Calculated properties

The reaction O-H* + Cu(dmap)2 → O-Cu(dmap)* + Hdmap (Cu(dmap)2 = bis(1-dimethylamino-2-propoxo)copper) at a full inhibitor layer of (dimethylamino)trimethylsilane (bound by SiMe3(NMe2) + H* → SiC3H9* + C2H7N; 0.7 per nm²) on methylated a-SiO<sub>2</sub> slab modeling SiOCH, bearing 2.8 Si-CH<sub>3</sub> groups and 1.4 OH groups per nm² (1.45 nm² cell) was studied in r2SCAN+rVV10 (remark: one patch of a glass that a learned potential made; the slab may have a lower form), where its transition-state Bader charge of the reacting H atom equals 0.64 e and its transition-state Bader charge of the reacting Cu atom equals 1.09 e.
Within r2SCAN+rVV10, the reaction O-H* + Ru(EtCp)2 → O-Ru(EtCp)* + EtCpH (Ru(EtCp)2 = bis(ethylcyclopentadienyl)ruthenium) at a full inhibitor layer of (dimethylamino)trimethylsilane (bound by SiMe3(NMe2) + H* → SiC3H9* + C2H7N; 2.8 per nm²), less one molecule per cell, on native cobalt oxide, modelled as wurtzite CoO(0001) with 5.7 bridging OH/nm² (1.40 nm² cell) is found to have a transition-state Bader charge of the reacting H atom of 0.41 e, a transition-state Bader charge of the reacting Ru atom of 0.86 e and a transition-state Bader charge of the reacting C atom of -0.20 e.
The reaction CHO2* + H2O → HCOOH + OH* at a full inhibitor layer of HCOOH (bound by HCOOH → CHO2* + ½ H2; 7.4 per nm²) on W (110), bare (1.48 nm² cell) was studied in r2SCAN+rVV10, where its transition-state Bader charge of the reacting H atom equals 0.65 e.
The reaction O-H* + MoO2(acac)2 → O-MoO2(acac)* + Hacac (MoO2(acac)2 = bis(acetylacetonato)dioxomolybdenum) at a full inhibitor layer of acetylacetone (enol) (bound by Hacac + OH* → C5H7O2* + H2O; 3.6 per nm²) on non-crystalline Al<sub>2</sub>O<sub>3</sub> with 7.2 surface OH groups per square nanometer (1.11 nm² cell) was studied in r2SCAN+rVV10 (remark: one patch of a glass that a learned potential made; the slab has a lower form), where its transition-state Bader charge of the reacting H atom equals 0.64 e and its transition-state Bader charge of the reacting Mo atom equals 2.72 e.
Within r2SCAN+rVV10, the reaction O-H* + MoO2(acac)2 → O-MoO2(acac)* + Hacac (MoO2(acac)2 = bis(acetylacetonato)dioxomolybdenum) on Cu native-oxide surrogate, Cu<sub>2</sub>O(100) with 5.6 bridging OH per square nanometer (1.43 nm² cell) (remark: crowded by its periodic images; the saddle covers only part of the step) is found to have a transition-state Bader charge of the reacting H atom of 0.64 e and a transition-state Bader charge of the reacting Mo atom of 2.70 e.
Within r2SCAN+rVV10, the reaction O-H* + HfCl4 → O-HfCl3* + HCl at a full inhibitor layer of imidazole (bound by imidazole + OH* → C3H3N2* + H2O; 3.3 per nm²) on non-crystalline HfO<sub>2</sub> with 6.7 surface OH groups per square nanometer (1.19 nm² cell) (remark: an unconfirmed saddle; one patch of a glass that a learned potential made) is found to have a transition-state Bader charge of the reacting H atom of 0.43 e, a transition-state Bader charge of the reacting Hf atom of 2.55 e and a transition-state Bader charge of the reacting Cl atom of -0.49 e.
The reaction N-H* + MoCl5 → N-MoCl4* + HCl at a full inhibitor layer of phenol (bound by phenol → C6H5O* + H*; 1.7 per nm²) on amorphous Si3N4 with 4.3 NH2 and 4.3 NH per nm² (1.16 nm² cell) was studied in r2SCAN+rVV10 (remark: one patch of a glass that a learned potential made; the slab has a lower form), where its transition-state Bader charge of the reacting H atom equals 0.38 e, its transition-state Bader charge of the reacting Mo atom equals 2.11 e and its transition-state Bader charge of the reacting Cl atom equals -0.46 e.
The reaction O-H* + HfCl4 → O-HfCl3* + HCl at a full inhibitor layer of butanethiol (bound by BuSH + OH* → C4H9S* + H2O; 3.8 per nm²), less one molecule per cell, on disordered RuO<sub>2</sub> layer on Ru(0001), with 3.8 OH per nm² (a model of ruthenium's native oxide) (1.57 nm² cell) was studied in r2SCAN+rVV10 (remark: its electronic state is in doubt; one patch of a glass that a learned potential made; the reference layer relaxed to a lower form), where its transition-state Bader charge of the reacting H atom equals 0.45 e, its transition-state Bader charge of the reacting Hf atom equals 2.53 e and its transition-state Bader charge of the reacting Cl atom equals -0.48 e.
The reaction [C6H5N]H* + Hf(NMe2)4 → [C6H5N]Hf(NMe2)3* + HNMe2 (Hf(NMe2)4 = tetrakis(dimethylamido)hafnium) at a full inhibitor layer of aniline (bound by aniline → C6H6N* + H*; 2.7 per nm²), less one molecule per cell, on bare NiSi(010) surface, indexed in Pnma with b as the shortest axis (1.13 nm² cell) was studied in r2SCAN+rVV10 (remark: the slab has a lower form), where its transition-state Bader charge of the reacting H atom equals 0.48 e and its transition-state Bader charge of the reacting Hf atom equals 2.38 e.
Within r2SCAN+rVV10, the reaction Mo(PhEt)2 → MoC8H10(H)* + C8H10* (addition of the surface's O-H to its PhEt ligand and its Mo, with what it took from the surface in brackets, in which further bonds part too; Mo(PhEt)2 = bis(ethylbenzene)molybdenum) on TiN(111) covered by a complete O layer continuing the N sublattice, with H on one third of the O atoms (1.62 nm² cell) is found to have a transition-state Bader charge of the reacting H atom of 0.44 e, a transition-state Bader charge of the reacting Mo atom of 1.21 e and a transition-state Bader charge of the reacting C atom of -0.22 e.
The reaction [C6H5N]H* + Hf(NMe2)4 → [C6H5N]Hf(NMe2)3* + HNMe2 (Hf(NMe2)4 = tetrakis(dimethylamido)hafnium) at a full inhibitor layer of aniline (bound by aniline → C6H6N* + ½ H2; 3.7 per nm²) on Cu (110), bare (1.08 nm² cell) was studied in r2SCAN+rVV10 (remark: an unconfirmed saddle), where its transition-state Bader charge of the reacting H atom equals 0.48 e and its transition-state Bader charge of the reacting Hf atom equals 2.47 e.
The reaction O-H* + HfCp(NMe2)3 → O-Hf(C5H5)(NMe2)2* + HNMe2 (HfCp(NMe2)3 = (cyclopentadienyl)tris(dimethylamido)hafnium) on (0001)-oriented wurtzite ZnO with a hydroxyl-terminated surface carrying 5.6 bridged OH groups/nm² (1.08 nm² cell) was studied in r2SCAN+rVV10 (remark: other bonds change too; the polar slab has an unscreened field), where its transition-state Bader charge of the reacting H atom equals 0.55 e, its transition-state Bader charge of the reacting Hf atom equals 2.51 e and its transition-state Bader charge of the reacting N atom equals -1.22 e.